Computed values

Task: estimate the r2SCAN+rVV10 result for anti-Ruddlesden-Popper Sr4P2O [I4/mmm].
Answer: formation energy -1.81 eV atom⁻¹

Task: estimate the r2SCAN result for ZnNi4Sb [C2/m].
Answer: formation energy -0.06 eV atom⁻¹

Q: What does r2SCAN give for Ga2ZnCu9 [P4/mmm]?
A: The formation energy is -0.09 eV atom⁻¹.

Q: What does r2SCAN+rVV10 give for AgRbTeCl6 [P312]?
A: The formation energy is -1.10 eV atom⁻¹.

Task: estimate the r2SCAN result for In7Sr2Ge [P-4m2].
Answer: formation energy -0.36 eV atom⁻¹

Q: What does r2SCAN give for Zn9Cu2Zr3 [Immm]?
A: The formation energy is -0.27 eV atom⁻¹.

Q: What does r2SCAN+rVV10 give for BiTlNa2Se4 [P2/m]?
A: The formation energy is -0.75 eV atom⁻¹.

Task: estimate the r2SCAN+rVV10 result for HfCu2Cs2Te4 [C222].
Answer: formation energy -0.88 eV atom⁻¹

Task: estimate the r2SCAN+U result for MoRb3F8 [Cmc21].
Answer: formation energy -2.94 eV atom⁻¹

Q: What does r2SCAN give for Ca4AsNSe [I4mm]?
A: The formation energy is -1.55 eV atom⁻¹.

Task: estimate the r2SCAN+U result for ReCrCa2O6 [P21/c].
Answer: formation energy -2.65 eV atom⁻¹

Task: estimate the r2SCAN result for MgCu2K3Cl9 [P-3m1].
Answer: formation energy -1.60 eV atom⁻¹